DFT results

* α-cristobalite SiO₂(101) surface with 4.9 single silanol groups per nm², band of the bend of OH bonded to Ga and Si (one mode per cell) at the reacting site before the step Ga-O-H* + HfCl4 → Ga-O-HfCl3* + HCl (earlier: GaMe3 binds at O-H and loses Me as CH4, then H2O replaces the grafted group's Me with OH, releasing CH4 (twice)), slab model with a cell area of 1.6 nm²: DFT-PBEsol (remark: such values missed their lab check in r2SCAN+rVV10; another conformer than in r2SCAN+rVV10) harmonic wavenumber 1216 cm-1